Simulation summary

ordered Sc0.125Al0.875N in Cm, #8, substitutional gadolinium on the scandium site, alloy with an ordered atomic arrangement
functional: DD-RSH-CAM
d_min(Gd–N), q = +1: 2.16 Å
displacement of Gd from the lattice site in charge state +1: 0.14 Å
d_min(Gd–N), q = 0: 2.17 Å
displacement of Gd from the lattice site in charge state 0: 0.02 Å